Simulation summary

Crystal, System, Method, Remark, ¹⁷O QCC (C_Q) [MHz]
InGaZnO₄ quenched into the amorphous state at 270 K ps⁻¹, "O atom (bonded to 1 In, 1 Ga and 2 Zn; 2.78 Å from the defect) at an O vacancy holding two H (charge +2; as one H on metal and a hydroxyl; the missing O was bonded to 1 In, 1 Ga and 2 Zn; nearest metals Ga at 1.8 Å, Zn at 2.1 Å, In at 2.3 Å, Zn at 2.5 Å and Zn at 3.3 Å)", LAK on r2SCAN geometries, "such values missed their lab check; a learned potential made the glass; the sign means little, as η is near 1", 2.83